Simulation summary

When Ni3Sn in Pmmn (with the a axis shorter than b) is calculated with r2SCAN with spin–orbit coupling + Boltzmann transport (remark: the same calculation in r2SCAN missed its lab check), the phonon-limited electrical resistivity along a at 673 K is 17.2 μΩ-cm, the phonon-limited electrical resistivity along b at 673 K is 23.5 μΩ-cm, the electrical resistivity due to phonon scattering at 673 K, current along c is 18.7 μΩ-cm and the directionally averaged electron-phonon resistivity at 673 K is 19.5 μΩ-cm. We ran rev-vdW-DF2//r2SCAN+rVV10 on the reaction Ru(tmm)(CO)3 → Ru(tmm)(CO)2* + CO* (Ru(tmm)(CO)3 = tricarbonyl(trimethylenemethane)ruthenium) on bare molybdenum(110) (1.12 nm² surface unit cell) (remark: r2SCAN+rVV10 missed its lab check on barriers; a lower path may exist) and found that its transition-state energy relative to the separated reactants is -4.75 eV. When a Ga atom (bonded to 4 O at 1.82 to 1.86 Å) in InGaZnO4 (amorphous, low density, 5.24 g/cm³) (quenched, defect-free, sample ID 6) is calculated with LAK on r2SCAN geometries (remark: such values missed their lab check; a learned potential made the glass), the quadrupole interaction constant C_Q of the ⁷¹Ga nucleus is 11.9 MHz. When an isolated pair of neutral Se and Nb atoms (lowest electronic state found, relative to the separate atoms) is calculated with scalar-relativistic MP2 (remark: not checked against measurements), the interatomic potential energy U(r) at r = 1.6 Å is 8.069 eV, the interatomic potential energy U(r) at r = 1.8 Å is -0.659 eV and the interatomic potential energy U(r) at r = 2 Å is -4.079 eV. We ran PBEsol on r2SCAN geometries on the recoil ejection of SiH2 from the surface of Si(111), with one H on each top Si atom, then modified (added HCl: 1.7 per nm²) (kick along the outward normal to the group SiH2 as a whole, which has 2 Si-Si bonds to the surface and whose Si lies 0.93 Å below the highest atom, 1.15 nm² cell at 0 K) (remark: the same calculation in r2SCAN missed its lab check on differences between elements' cohesive energies) and found that its energy to remove a neutral SiH2 fragment to infinity without any relaxation is 5.11 eV. When Co on Ti's site in TiSi2 in Fddd is calculated with PBEsol on r2SCAN geometries (remark: not checked against measurements), the solution energy of Co relative to bulk Co and bulk Ti is 1.71 eV. We ran ωB97M-V//r2SCAN+rVV10 with a CCSD(T) cluster correction on the reaction O-H* + O-MoOCl3* → (O)2MoOCl2* + HCl (later ligand exchange; following O-H* + MoOCl4 → O-MoOCl3* + HCl; the grafted Mo is bonded to one O and one OH of the surface) on amorphous SiO2 with an areal OH density of 4.1 groups/nm² (surface cell area 1.45 nm²) (remark: r2SCAN+rVV10 missed its lab check on barriers; one patch of a glass that a learned potential made) and found that its activation energy is 1.22 eV and its Eb,rev referenced to the adsorbed products is 0.86 eV. We ran r2SCAN with HSE06 band edges on substitutional Cr on the Si site (Cr_Si) in 4H-carborundum (2b site, 4 C neighbours, mean distance 1.89 Å, μi = μi(elemental phase)) (remark: not checked against measurements) and found that its formation energy (EF = Eg/2) is 2.39 eV and its most stable charge state with the Fermi level at midgap is 0.00 e. When the aqueous equilibrium [Ru(C3H2O4)(H2O)4]⁺ ⇌ [Ru(C3H2O4)(OH)(H2O)3] + H⁺ (ligand, in any protonation state: malonate) is calculated with ωB97M-V/SMD//B3LYP-D4 with no outer waters and a literature proton hydration energy (remark: this method missed its lab check; the method's mean absolute error on like measurements is 4.1 log units), the pK_a at 25 °C is -1.7 and the standard Gibbs energy of reaction (ΔrG°) at 25 °C is -9.9 kJ/mol. When a vacant O site at the 180° domain wall lying in the (100) plane of the polar o-phase (Pca2₁) of Hf0.5Zr0.5O2 (with the tetragonal pattern reversed and the polar layers in register, cations ordered in planes that alternate along c, charge +1, defect at (0.25, 0.75, 0.25) of the non-polar parent's cell, 3-fold O site, one defect per 51 Å² of wall) is calculated with r2SCAN+rVV10 (remark: not checked against measurements; the wall doesn't stay at some places; the wall slides freely from some places; uncorrected for its images' field, which can attract the wall), the energy of attraction between the defect and the domain wall (negative if they repel) is 0.528 eV. When Cu at the Σ7 (321)[-111] symmetric tilt grain boundary in fcc Al (substituting for Al, 0.84 solute atoms per nm²) is calculated with LAK + Landauer transport (remark: the same calculation in r2SCAN missed its lab check on pure metals' clean boundaries; may not be converged), the change in specific resistance relative to the clean grain boundary is 0.009 fΩ m², the Sharvin-corrected specific resistance is 0.398 fΩ m², the R̄ is 35.3 % and the specific Landauer conductance (per unit area) is 0.8867 ×10¹⁵ S/m². We ran optB88-vdW//r2SCAN+rVV10 on the reaction [C4H10O3P]H* + HfCl4 → [C4H10O3P]HfCl3* + HCl at a full inhibitor layer of butylphosphonic acid (bound by BuPO3H2 + OH* → PC4H10O3* + H2O; 4.5 per nm²) on monoclinic ZrO2(-111), hydroxylated (4.5 bridging OH per nm²) (1.33 nm² surface unit cell) (remark: not checked against measurements; a chelated product may be lower; the reference layer relaxed to a lower form) and found that its overall reaction energy, separated reactants to separated products is 0.35 eV. We ran RPBE//rev-vdW-DF2 on SiF2 on Si/Ti-terminated Ti5Si3(0001) (remark: the same calculation in rev-vdW-DF2 missed its lab check; the program warned about an electronic state) and found that its surface binding energy of the adsorbate, Eb (negative if bound) is -1.95 eV and its formation energy relative to HF(g), SiH4(g) and H2(g) is -2.83 eV. When an In atom (bonded to 3 C, and to 3 Ir of the surface) of intact adsorbed InMe3 on Ir(111)-(2×2)-O (θ = 1/4, fcc sites) (at a coverage of 0.98/nm²) is calculated with r2SCAN ΔSCF on r2SCAN+rVV10 geometries (remark: not checked against measurements; at best metastable, as a reacted form is lower), the core-level In 3d5/2 binding-energy shift (relative to In bonded to 3 C in gaseous InMe3, after adding the adsorbate-free surface's work function) is -2.25 eV, the initial-state part of the In 3d5/2 shift (relative to In bonded to 3 C in gaseous InMe3, after adding the adsorbate-free surface's work function) is 0.37 eV and the final-state (screening) part of the In 3d5/2 shift (relative to In bonded to 3 C in gaseous InMe3, after adding the adsorbate-free surface's work function) is -2.62 eV. We ran a mean-field microkinetic model on r2SCAN+rVV10//rev-vdW-DF2 (worse than guessing on published processes) on NiSi thermal ALD with alternating Ni(CO)4 and Si3H8 pulses, Ni(CO)4 first, on NiSi(111) with mixed Ni–Si termination (doses: 10 Pa for 2 s then 100 Pa for 10 s, with 5 s purges) (remark: this model missed its lab check; growth from the precursor alone may be false; the model has no sink for the precursor's carbon, so any that stays limits growth; unlimited, CVD-like growth from an endless supply of gas, off the film's composition, with solid C favoured; the amount may depend on the film's assumed reach) and found that its net GPC (Ni, 400 °C) is 86 atoms/nm² and its net GPC (Si, 400 °C) is 170 atoms/nm². When the Cl-loss channel forming TeCl3⁻ in DEA to gaseous TeCl4 is calculated with CCSD(T)//ωB97X-D3(BJ) (remark: not checked against measurements), the thermochemical reaction threshold ΔE(0 K) is -1.28 eV. We ran HSE06 + Boltzmann transport with a constant mean free path on BiPd in Cmc2_1 (DFT-r2SCAN optimised structure, b0 < a0 < c0) (remark: not checked against measurements) and found that its transverse ordinary magnetoresistance Δρ/ρ0 (three-axis mean, B × mean free path = 100 T·nm) is 2.8 %, its transverse ordinary magnetoresistance Δρ/ρ0 (three-axis mean, B × mean free path = 1000 T·nm) is 54 %, its orbital Δρ/ρ (B ∥ I, three-axis average, Bℓ = 100 T nm) is 1.2 % and its orbital Δρ/ρ (B ∥ I, three-axis average, Bℓ = 1000 T nm) is 17 %. When an O atom (of a hydroxyl; neighbours Zn at 2.07 Å (which has 4 O), Zn at 2.13 Å (4 O), Zn at 2.24 Å (4 O); H at 0.988 Å; 0.99 Å from the defect) at interstitial H (charge -1; as a hydroxyl; nearest metals Zn at 2.2 Å, Zn at 2.4 Å, Zn at 2.4 Å, Zn at 2.4 Å and Zn at 2.4 Å) in amorphous In-Zn oxide (In:Zn = 1:3) is calculated with DFT-r2SCAN (remark: not checked against measurements; a learned potential made the glass; it may ionize in a larger cell; metals trap two of the electrons, and in HSE06 such forms are almost never as stable as charge +1; without the cell's charged background, about 0.2 eV higher per unit of positive charge; with the core hole its sign may differ), the O 1s binding energy shift in the initial-state approximation, relative to the O mean in the pristine film is 0.79 eV and the initial-state chemical shift of the O 1s XPS binding energy from the same atom's defect-free value is 0.72 eV. When an interstitial O2 molecule in amorphous In-Ga-Zn oxide (In:Ga:Zn = 5:1:6) (at a site beside a void where it rests at charge 0 as a triplet O2 molecule, with O bonded to no metal, and O bonded to no metal) is calculated with DD-PBE0 (remark: a learned potential made the glass; not checked against measurements, and a related check on crystals missed; one site in one model), the charge-state transition level (0/-) under the CBM is 1.11 eV. We ran ωB97M-V//ωB97X-D3(BJ) on the gas-phase electron-impact dissociative ionization e + SnBr3I → SnBr3⁺ + I + 2e (remark: not checked against measurements) and found that its thermochemical reaction threshold ΔE(0 K) is 10.53 eV. When aluminum-doped Hf0.5Zr0.5O2, monoclinic P21/c polymorph, 6.25% cation-site substitution, 1.56% of O sites vacant as compensation (Hf15Zr15Al2O63 SQS supercell, one configuration, matched to the polar phase's (111) plane at +1% biaxial strain, own lowest-energy orientation) is calculated with r2SCAN+rVV10 (remark: the monoclinic phase is strongly distorted), the average Bader charge of Al is 2.59 e, the average Bader charge of Hf is 2.73 e, the average Bader charge of Zr is 2.69 e and the average Bader charge of O is -1.37 e. We ran DFT-r2SCAN on a Zn atom (bonded to 4 O; 3.81 Å from the defect) at an O vacancy (charge +2; the missing O was bonded to 2 Ga and 1 Zn; nearest metals Zn at 2.6 Å, Ga at 3.0 Å, Zn at 3.1 Å, Ga at 3.1 Å and In at 3.1 Å) in amorphous In-Ga-Zn oxide (In:Ga:Zn = 1:1:4) (remark: such values missed their lab check; a learned potential made the glass; includes a lasting rearrangement of the glass) and found that its C_Q (e²qQ/h) of ⁶⁷Zn is 18.1 MHz and its η (EFG) is 0.88. We ran optB88-vdW//r2SCAN+rVV10 on the reaction phenol → OPh* + H* (by O-H scission) on amorphous Al2O3 with 7.2 OH per nm² (1.11 nm² cell) (remark: r2SCAN+rVV10 missed its lab check on barriers; a lower path may exist; includes a surface proton's move; one patch of a glass that a learned potential made; the slab has a lower form) and found that its activation barrier from the adsorbed state is 0.81 eV. When the gas-phase dissociative electron attachment e⁻ + ReO3Br → ReO2Br⁻ + O is calculated with r2SCAN-D4//ωB97X-D3(BJ) (remark: not checked against measurements), the thermochemical reaction threshold ΔE(0 K) is 4.00 eV. When iridium(IV) oxide (IrO2) in P4_2/mnm (rutile-type structure, in tension along [100], other stresses relaxed) is calculated with DFT-r2SCAN (remark: run without spin, though a magnetic state lies lower at the highest stress), the transverse strain along [010] at 15% tensile strain is -11.4 %, the transverse strain along [010] at 17.5% tensile strain is -13.0 %, the transverse strain along [010] at 20% tensile strain is -14.4 %, the transverse strain along [010] at 22.5% tensile strain is -15.7 %, the transverse strain along [010] at 25% tensile strain is -16.8 % and the transverse strain along [010] at 27.5% tensile strain is -18.0 %. We ran ωB97M-V//r2SCAN+rVV10 on an inhibitor layer of phenylphosphonic acid (bound by PhPO3H2 + OH* → PC6H5O3* + H* + H2O) on a-HfO2 slab with 6.7 surface OH per nm² (1.19 nm² surface unit cell) (remark: r2SCAN+rVV10 missed its lab check on layers' densities and losses; one patch of a glass that a learned potential made; the first product reacted further) and found that its reaction energy per newly adsorbed molecule as the surface density rises from 0 to 0.8 molecules/nm² is -1.96 eV, its reaction energy per newly adsorbed molecule as the surface density rises from 0.8 to 1.7 molecules/nm² is -2.06 eV, its reaction energy per newly adsorbed molecule as the surface density rises from 1.7 to 2.5 molecules/nm² is -2.28 eV, its reaction energy per newly adsorbed molecule as the surface density rises from 2.5 to 3.3 molecules/nm² is -1.17 eV and its reaction energy per newly adsorbed molecule as the surface density rises from 3.3 to 4.2 molecules/nm² is -0.14 eV. When the reaction B-N + NH3 → B-NH2 + H-N of one molecule with one B-N bond in amorphous sp²-bonded BN (at one 1.5 Å bond picked as typical, with the attacked B bonded to 3 N, and the leaving N to 3 B at angles of 114° and 115° to the bond) is calculated with rev-vdW-DF2 on r2SCAN+rVV10 geometries (remark: not checked against measurements; the glass is a bond-switching model; other bonds change too), the pre-reactive complex energy relative to the separated reactants (free molecule and empty glass) is 0.18 eV. When F on O's site next to a vacancy of N in Si2N2O in Cmc21 (charge -1, spin 1/2, about C1 symmetry, nucleus: O with 2 Si at 1.63 to 1.64 Å, 4.39 Å from the atom with the most spin) is calculated with DFT-HSE06, the ¹⁷O isotropic hyperfine coupling constant is -20.4 MHz, the ¹⁷O dipolar hyperfine coupling T (A∥ = a_iso + 2T) is -1.16 MHz, the oxygen-17 quadrupole coupling constant (QCC) is -5.67 MHz, the quadrupole asymmetry parameter is 0.01, the net unpaired spin inside the atomic Voronoi polyhedron is 0.009 electrons and the local s-channel spin population (PAW-sphere projection) is 0.002 electrons. When an O vacancy in amorphous In-Ga-Zn oxide (In:Ga:Zn = 1:1:2) (mean over samples, Fermi level at the conduction band minimum, against ½O2) is calculated with DD-PBE0 (remark: a learned potential made the glass; not checked against measurements), the formation energy at the most stable site in charge state +2 is 3.27 eV and the formation energy at the most stable site in charge state 0 is 2.52 eV. We ran optB88-vdW//PBE0-D3(BJ) on the gas-phase reaction Ru(C6H6)(tmm) → Ru(C6H6) + tmm (tmm: trimethylenemethane) (remark: not checked against measurements; a species has a lower, rearranged form) and found that its ΔrH(298 K) is 498.8 kJ/mol. When a free-standing (111) film of 2 cation layers cut from polar orthorhombic (Pca21) Hf0.5Zr0.5O2 (polar axis c, Hf and Zr in alternate planes, with 4 H2O taken up on each face and 1 × (H⁺ taken off on the positive face and H⁺ added on the negative face) per 45 Å² cell) is calculated with HSE06 on r2SCAN+rVV10 geometries (remark: not checked against measurements; the lowest empty level may be a vacuum state; some molecules are loosely bound and turn easily; sensitive to the arrangement of H; the k-mesh can miss a band edge), the electron affinity of the positive polar surface is 1.64 eV, the electron affinity of the negative polar surface is 0.57 eV and the calculated E_gap (counting any surface states) is 5.3 eV. We ran transition-state theory on CCSD(T)//PBE0-D3(BJ) on the gas-phase reaction SiH3Me + NH3 → SiH3(NH2) + CH4 (remark: not checked against measurements; the barrier from the reactants' complex may be much higher) and found that its log10 k_eff (s⁻¹) per molecule at 100 Pa co-reactant pressure and 200 °C is -20.6, its log10 k_eff (s⁻¹) per molecule at 100 Pa co-reactant pressure and 300 °C is -16.4 and its log10 k_eff (s⁻¹) per molecule at 100 Pa co-reactant pressure and 400 °C is -13.5.